Calculated properties

Task: estimate the HSE06 on r2SCAN geometries result for an O atom (bonded to 2 In and 2 Zn; 2.73 Å from the defect) at an O vacancy holding one H (charge -1; as H on metal; the missing O was bonded to 1 In, 1 Ga and 1 Zn; nearest metals Ga at 1.5 Å, Zn at 1.7 Å, In at 2.3 Å, Zn at 3.0 Å and Zn at 3.3 Å) in underdense amorphous InGaZnO4 of density 5.24 g/cm³ (remark: such values missed their lab check; a learned potential made the glass; it may ionize in a larger cell; metals trap two of the electrons, and in HSE06 such forms are almost never as stable as charge +1; the sign means little, as η is near 1).
Answer: ¹⁷O C_Q -2.19 MHz

Task: estimate the HSE06 on r2SCAN geometries result for an O atom (bonded to 2 In and 1 Ga; 3.39 Å from the defect) at an O vacancy holding one H (charge +1; as H on metal; the missing O was bonded to 1 In and 2 Ga; nearest metals Ga at 1.8 Å, In at 2.2 Å, Ga at 2.5 Å, Ga at 3.4 Å and Ga at 3.8 Å) in non-crystalline In–Ga–Zn oxide with [In]:[Ga]:[Zn] = 2:3:1 (remark: such values missed their lab check; a learned potential made the glass).
Answer: ¹⁷O C_Q -3.52 MHz